{"compound": "near-interfacial C_i defect in the SiO2-on-4H-SiC(1-100) structure", "system": "0.6 Å into the amorphous SiO2 from interface 2, bonded to 1 O + 1 Si at charge +2, bonded to 3 Si at charge -2", "method": "r2SCAN", "remark": "one site in one model; the same calculation in HSE06 missed its lab check", "Fermi level above the 4H-SiC VBM at which charge states +1 and 0 have equal formation energy [eV]": 0.42}